First-principles data

[r2SCAN+D3(BJ)-ATM] In2Al4P3As3 (P3m1), Ge substituting for In (next to 3 As and 1 P), 1 in 8: substitution energy E_sub = 1.25 eV
[HSE06] Pt3Ge2 (Cmcm), Re substituting for Pt (10-fold site), 1 in 18: substitution energy E_sub = 2.03 eV
[r2SCAN0] vysotskite (PdS), substitutional zinc on the palladium site (ZnPd) (site 3 of 3), site fraction 1/16: calculated largest gap near E_F = 1.799 eV, calculated energy separation between the highest filled and lowest empty states = 1.799 eV; vs observed: undoped PdS (P42/m): band gap = 1.6 eV
[PBEsol] ScAuSn, (10-10) film, approximately 8 Å thick, indexed in the ordered unit cell, with Pd on the outermost Au sites: density of states within about 0.2 eV of the Fermi energy = 0.698 states/eV per atom